First-principles data

* NaBeP [P6_3/mmc, hexagonal], (11-20)-oriented surface, film thickness 9.2 Å: HSE06 γ_surf 1.00 J/m^2
* HfTi2Al4 [I4/mmm, tetragonal], (101)-oriented surface, film thickness 16.6 Å: r2SCAN+SOC γ_surf 1.86 J/m^2